Calculations on TiV3O8 (Pmm2) with PW91 (remark: doubtful: it includes the strain energy of another functional's geometry) yield an energy relative to the Immm order of -5.898 meV/atom. With PET-MAD-S 1.6 (machine-learned potential), we obtain for monoclinic Ta2ZrC3 (C2/m, No. 12) (C2/m atomic arrangement) an energy relative to the Immm order of -5.172 meV/atom. With PET-OMAD-S (machine-learned potential), we obtain for monoclinic TiHf2N3 (C2/m, No. 12) (C2/m atomic arrangement) an energy relative to the Immm order of 2.328 meV/atom. Calculations on orthorhombic Na3F2Cl (Immm, No. 71) (Imm2 atomic arrangement) with PBE (remark: doubtful: it includes the strain energy of another functional's geometry) yield an energy relative to the Immm order of -0.008 meV/atom. With PBE, we obtain for orthorhombic Hf3SiO8 (Cmmm, No. 65) (Pmmn atomic arrangement) an energy relative to the Immm order of -3.888 meV/atom. Calculations on orthorhombic SnSi3O8 (Pmmm, No. 47) with SevenNet-l3i5+D3(BJ) (machine-learned potential) yield an energy relative to the Immm order of 50.14 meV/atom. Calculations on orthorhombic Ge3SiO8 (Pmmm, No. 47) with rigid-ion Morse (force field) yield an energy relative to the Immm order of 1.026 meV/atom. With PW91, we obtain for orthorhombic GeSi3O8 (Cmmm, No. 65) (remark: doubtful: it includes the strain energy of another functional's geometry) an energy relative to the Immm order of -2.462 meV/atom. With PW91, we obtain for Sn3GeO8 (Cmmm) (remark: doubtful: it includes the strain energy of another functional's geometry) an energy relative to the Immm order of -4.253 meV/atom.